First-principles data

At the r²SCAN level, Hf<sub>3</sub>SnO<sub>8</sub> (space group P2) shows a G of 82 GPa and an elastic modulus of 216 GPa. At the r²SCAN level, PdHg<sub>3</sub> (space group Cmcm) shows a volume per atom of 22.1 Å3/atom.